Simulation summary

Compound; Case; Theory; Remark; Harmonic wavenumber of the band's lowest mode [cm-1]; Harmonic wavenumber of the band's highest mode [cm-1]
Si(110) with adsorbed H covering the rest of the surface; "band of the bend of SiH bonded to Ge and two Si (mixed with the bend of SiH bonded to three Si; 2 modes per cell) at the reacting site after the step Cl* + H* → HCl(g) (at two bonded surface atoms (Si-Cl and Ge-H)), 1.3 nm² cell"; r2SCAN+rVV10; the product may have lower forms; 613; 638
amorphous SiO2 with a surface OH density of 4.1 nm⁻²; band of the rock of CH3 bonded to O (4 modes per cell) at the reacting site after the step O-H* + SiPh(OMe)3 → O-SiPh(OMe)2* + MeOH, 1.5 nm² cell; r2SCAN+rVV10; "such values missed their lab check in r2SCAN+rVV10; one small patch, and a learned potential made the glass; the product may have lower forms"; 1174; 1206